Crystal	Case	Method	Remark	Orders of magnitude in uptake-rate ratio, oxidized Mo over SiO2, at 150 °C	Orders of magnitude in uptake-rate ratio, oxidized Mo over SiO2, at 250 °C	Orders of magnitude in uptake-rate ratio, oxidized Mo over SiO2, at 350 °C
Mo native oxide (a-MoO3 model, OH density 4.1 nm⁻²) versus a-SiO2 (OH density 4.1 nm⁻²)	initial uptake of tetrakis(dimethylamido)molybdenum with no inhibitor, p_precursor = 10 Pa	transition-state theory on HSE06-D3(BJ)//r2SCAN+rVV10 (no better than guessing on published processes)	r2SCAN+rVV10 missed its lab check on sticking probabilities; first steps on ideal surfaces, not a film's selectivity; one patch of a glass that a learned potential made; the slab has a lower form; this approach missed its lab check on selectivity; uptake on SiO2 may be too high; uptake on oxidised Mo may be too high	0.0	0.0	0.0